When an O atom (bonded to 2 In and 1 Ga; 3.12 Å from the defect) at interstitial H (charge -1; as a hydroxyl; nearest metals Ga at 2.3 Å, Ga at 2.5 Å, Ga at 2.5 Å, Ga at 2.6 Å and In at 3.0 Å) in amorphous In-Ga oxide (In:Ga = 1:2) is calculated with r2SCAN (remark: such values missed their lab check; a learned potential made the glass; metals trap two of the electrons, and in HSE06 such forms are almost never as stable as charge +1; includes a lasting rearrangement of the glass), the C_Q (e²qQ/h) of ¹⁷O is 3.98 MHz and the asymmetry parameter of the nuclear quadrupole interaction is 0.54.
When an O atom (bonded to 2 In and 1 Ga; 3.68 Å from the defect) at an O vacancy (charge +2; the missing O was bonded to 2 In and 1 Ga; nearest metals Ga at 2.0 Å, In at 2.5 Å, In at 3.0 Å, In at 3.2 Å and Ga at 3.4 Å) in indium gallium oxide (amorphous, 3 In per 1 Ga) is calculated with r2SCAN (remark: such values missed their lab check; a learned potential made the glass; includes a lasting rearrangement of the glass), the C_Q (e²qQ/h) of ¹⁷O is 5.48 MHz and the asymmetry parameter of the nuclear quadrupole interaction is 0.57.